- Na$_{6}$BiSbO$_{8}$ (P2), biaxially strained by -4.5% in the (100) plane: PBEsol largest O–ligand distance in the first coordination shell 2.406 Å, strain along the (100) plane normal 2.342 %
- layered Li$_{2}$MnO$_{3}$, under uniaxial strain of -0.8% in the [010] direction: LDA largest O–ligand distance in the first coordination shell 2.112 Å, strain averaged over the two transverse directions 0.160 %
- polar orthorhombic ZrO$_{2}$: r2SCAN largest O–ligand distance in the first coordination shell 2.265 Å
- Be$_{3}$ZnO$_{4}$ (Amm2): PBEsol largest O–ligand distance in the first coordination shell 1.945 Å
- TaNbO$_{4}$ (Cmmm): PBEsol largest O–ligand distance in the first coordination shell 2.073 Å
- Mg2ZnO3 (Pmmm), at 6 GPa: PBEsol largest O–ligand distance in the first coordination shell 2.112 Å, change in cell volume -3.250 %
- MgZnGeO$_{4}$ (Imma), under uniaxial strain of -2% in the [100] direction: PBEsol largest O–ligand distance in the first coordination shell 2.171 Å, strain averaged over the two transverse directions 0.551 %
- KTiOSe (Pmm2), biaxially strained by -1.5% in the (100) plane: PBEsol largest O–ligand distance in the first coordination shell 1.914 Å, strain along the (100) plane normal 0.890 %
- LaHfNO$_{2}$ (Pmma), at 9 GPa: r2SCAN largest O–ligand distance in the first coordination shell 2.108 Å, change in cell volume -4.283 %
- PbO (Pmn21), +1.5% biaxial strain in the (010) plane: rev-vdW-DF2 (remark: doubtful) largest O–ligand distance in the first coordination shell 2.391 Å
- HfTi2VO8 (Pm), +1.6% uniaxial strain along [100]: r2SCAN largest O–ligand distance in the first coordination shell 2.112 Å, strain averaged over the two transverse directions -0.555 %
- Zn$_{2}$ZrTiO$_{6}$ (C2/m), biaxially strained by -2% in the (001) plane: PBE largest O–ligand distance in the first coordination shell 2.178 Å, strain along the (001) plane normal 1.602 %
- CsGaOSe (Pmm2), at 1 GPa: PBEsol largest O–ligand distance in the first coordination shell 1.948 Å, change in cell volume -2.290 %
- Si2CO6 (C2), at 5 GPa: PBEsol largest O–ligand distance in the first coordination shell 1.610 Å, change in cell volume -5.494 %
- karrooite (MgTi$_{2}$O$_{5}$), biaxially strained by +0.5% in the (001) plane: PBE largest O–ligand distance in the first coordination shell 2.074 Å, strain along the (001) plane normal -0.382 %
- SrY$_{2}$CoO$_{5}$ (Immm), biaxially strained by +1.2% in the (001) plane: PBEsol largest O–ligand distance in the first coordination shell 2.392 Å, strain along the (001) plane normal -0.747 %
- GeSiO4 (C2), +0.75% biaxial strain in the (001) plane: PBE largest O–ligand distance in the first coordination shell 1.757 Å, strain along the (001) plane normal -0.135 %
- BaLa$_{2}$ZrO$_{6}$ (P2$_{1}$/c), under uniaxial strain of -2% in the [010] direction: PBEsol largest O–ligand distance in the first coordination shell 2.549 Å, strain averaged over the two transverse directions 0.986 %
- fergusonite LaNbO$_{4}$ (C2/c), biaxially strained by +1.5% in the (001) plane: PBEsol largest O–ligand distance in the first coordination shell 1.909 Å, strain along the (001) plane normal -1.349 %
- KCoO$_{2}$ (Cmme), biaxially strained by +1% in the (001) plane: LDA largest O–ligand distance in the first coordination shell 1.983 Å, strain along the (001) plane normal -0.836 %
- Hf$_{3}$GeO$_{8}$ (Cmmm): r2SCAN largest O–ligand distance in the first coordination shell 2.540 Å
- BaSrTi$_{2}$O$_{6}$ (Amm2), biaxially strained by -1.2% in the (001) plane: PBEsol largest O–ligand distance in the first coordination shell 2.066 Å, strain along the (001) plane normal 0.741 %
- TiO$_{2}$-II, biaxially strained by +2% in the (100) plane: LDA largest O–ligand distance in the first coordination shell 2.065 Å, strain along the (100) plane normal -2.219 %
- Ta$_{2}$O$_{5}$ (Pmm2), biaxially strained by -1% in the (001) plane: r2SCAN largest O–ligand distance in the first coordination shell 2.164 Å, strain along the (001) plane normal 0.671 %